Computed values

At the r²SCAN level, monoclinic BaO4Tb2 in P21/m, monoclinic (NM calculation) shows a ρ_calc of 7.77 g/cc.
At the r²SCAN+D4 level, rhombohedral I4La4SSe in R-3m, rhombohedral shows a ρ_calc of 5.50 g/cc, an energy above the convex hull of competing phases of 2 meV per atom and a density of states at the Fermi level of 0.31 per eV per atom.
According to r²SCAN, chalcopyrite MgSnAs2 in I-42d has a ρ_calc of 4.40 g/cc, an energy above the convex hull of competing phases of -40 meV per atom and a crystal binding energy relative to isolated atoms of 3.09 eV/atom.
When Cu3S4V (P-43m) is measured, the density is 4 g/cm³ (sulvanite). At the r²SCAN level, sulvanite Cu3S4V shows a ρ_calc of 3.95 g/cc, an energy above the convex hull of competing phases of -122 meV per atom and a crystal binding energy relative to isolated atoms of 4.24 eV/atom.
At the r²SCAN+U level, orthorhombic Mg2O3V in Immm, orthorhombic shows a ρ_calc of 4.27 g/cc and an energy above the convex hull of competing phases of 5 meV per atom.
At the r²SCAN level, cubic LaN6P3 in Pa-3, cubic shows a ρ_calc of 4.10 g/cc, an energy above the convex hull of competing phases of 13 meV per atom and a crystal binding energy relative to isolated atoms of 5.19 eV/atom.
According to r²SCAN, CaSmPt2 in Amm2 has a ρ_calc of 10.51 g/cc, an energy above the convex hull of competing phases of -2 meV per atom and a density of states at the Fermi level of 0.45 per eV per atom.
Experiment gives NiSi (B31 (MnP type), Pnma) a density of 5.86 g/cm³. According to r²SCAN, B20 NiSi in P213 has a ρ_calc of 6.48 g/cc, an energy above the convex hull of competing phases of 108 meV per atom, a crystal binding energy relative to isolated atoms of 5.03 eV/atom and a density of states at the Fermi level of 0.30 per eV per atom.
At the r²SCAN level, orthorhombic AlB2Mo2 in Pmmn, orthorhombic shows a ρ_calc of 7.23 g/cc, a crystal binding energy relative to isolated atoms of 5.92 eV/atom and a density of states at the Fermi level of 0.278 per eV per atom.
At the r²SCAN level, pyrochlore Hg2Nb2O7 shows a ρ_calc of 8.06 g/cc, an energy above the convex hull of competing phases of -11 meV per atom and a crystal binding energy relative to isolated atoms of 5.06 eV/atom.
According to r²SCAN, orthorhombic Co3Mg in Cmcm, orthorhombic has a ρ_calc of 6.42 g/cc, an energy above the convex hull of competing phases of 227 meV per atom, a crystal binding energy relative to isolated atoms of 3.75 eV/atom and a density of states at the Fermi level of 0.65 per eV per atom.
At the r²SCAN+rVV10 level, monoclinic Br6Cl26Mg15Os in C2/m, monoclinic shows a ρ_calc of 2.99 g/cc, an energy above the convex hull of competing phases of 32 meV per atom and a crystal binding energy relative to isolated atoms of 3.63 eV/atom.